Computed values

HSE06 on r2SCAN geometries predicts that a Ga atom (neighbours O at 1.88, 1.89, 1.90 and 2.04 Å; nearest metal Zn at 3.01 Å; 1.94 Å from the defect) at an O vacancy (charge +1; the missing O was bonded to 1 In, 2 Ga and 1 Zn; nearest metals Ga at 1.8 Å, Ga at 1.9 Å, In at 2.7 Å, Zn at 2.9 Å and Zn at 3.7 Å) in low-density amorphous structure of InGaZnO$_4$ at 5.24 grams per cubic centimetre (remark: a learned potential made the glass; this form is never the stable one in HSE06) has a spin-up minus spin-down s-electron count in the atomic PAW sphere of 0.011 electrons, a p component of the local spin magnetization in the PAW sphere of 0.022 electrons and an atomic d spin population ρ$_d$ within the PAW radius of 0.010 electrons.